Pb$_{2}$Zn$_{3}$P$_{2}$O$_{2}$ [I4/mmm], -3.6% uniaxial deformation along [100], cell otherwise fixed by PBE+D3(BJ) => E$_{strained}$ − E$_{unstrained}$ 12.35 meV per atom, uniaxial stress σ (positive in tension) -6.921 GPa
K$_{2}$NiO$_{2}$ [I4/mmm], biaxially strained by -1.2% in the (001) plane by SevenNet-l3i5 (machine-learned potential) (remark: without LO-TO splitting) => highest optical phonon frequency at Γ 840 cm-1
PtMoS$_{2}$Te$_{2}$ [P$\bar{6}$m2] by DFT-LDA => formation energy per atom -0.1 eV per atom
MnRh3B2C2 [P-6m2], +1.2% uniaxial strain along [0001] by PW91 => density of states N(E) averaged over approximately E$_{F}$ ± 0.2 eV 0.292 states/eV per atom